Calculated properties

At the DFT-HSE06 level, InAsS3 [Cmc21] shows a theoretical E$_{gap}$ of 1.50 eV.